Computed values

Q: What does r2SCAN give for Hf2Mn12P7 in P-6?
A: The modulus of rigidity is 90 GPa and the E is 208 GPa.

Q: What does r2SCAN give for BiB3O6 in Pca21?
A: The modulus of rigidity is 115 GPa and the E is 274 GPa.